First-principles data

MoSc2O5 (P4/m) by HSE06 hybrid DFT → theoretical band gap 1.46 eV
Pd3CoMoP5 (Pmn21) by r2SCAN+rVV10 → theoretical band gap 0.00 eV
Rh4MnLa2B4 (Fmmm) by r2SCAN meta-GGA → theoretical band gap 0.00 eV
CoZnO2 (Pna21) by r2SCANh → theoretical band gap 1.49 eV